First-principles data

Task: estimate the HSE06+D3(BJ)-ATM result for LaSc2RuO6 (space group R3) ([0001], [1-100] shear strain component = +2.25%).
Answer: net magnetic moment 0.10 μB/atom

Q: What does r2SCAN give for Rb2Mn3GeF12 (space group R-3m)?
A: The net magnetic moment is 0.28 μB/atom.

Q: What does WC give for Mo6Co7 (space group R-3m)?
A: The net magnetic moment is 0.13 μB/atom.

Q: What does rev-vdW-DF2 give for TiSi2C2Sn (space group P3m1)?
A: The net magnetic moment is 0.03 μB/atom.

Task: estimate the r2SCAN result for BaCoMn2O6 (space group C2/m).
Answer: net magnetic moment 0.90 μB/atom

Task: estimate the r2SCAN result for LiCr4Mn3O12 (space group Im-3).
Answer: net magnetic moment 1.10 μB/atom

Q: What does PBE+U give for NaGdCu2F8 (space group I422)?
A: The net magnetic moment is 0.75 μB/atom.

Task: estimate the PBEsol result for Ni4TiGeO8 (space group F-43m) ((111)-plane biaxial strain: +1.5%).
Answer: net magnetic moment 0.57 μB/atom